{"formula": "monoclinic HfO2", "case": "(Ba_Hf–N_O) defect complex, charge +2, spin 1/2, on the O site with 3 Hf at a mean 2.08 Å, about C1 symmetry, nucleus: Hf with 6 O at 2.00 to 2.22 Å, 3.26 Å from the atom with the most spin", "xc": "hybrid DFT (HSE06)", "net spin on the atom (in its Voronoi cell) [electrons]": 0.006, "net p spin on the atom (in its PAW sphere) [electrons]": 0.001, "net d spin on the atom (in its PAW sphere) [electrons]": 0.005}
{"formula": "4H-SiC", "sg": "P63mc", "case": "P on C's site next to Sc on Si's site, 4H polytype, charge +1, spin 1/2, on the quasi-cubic site of C and the quasi-cubic site of Si, about Cs symmetry, nucleus: P with 3 Si at 2.14 to 2.16 Å and 1 Sc at 2.43 Å, part of the defect, 3.32 Å from the atom with the most spin", "xc": "r2SCAN on HSE06 geometries", "net spin on the atom (in its Voronoi cell) [electrons]": 0.006}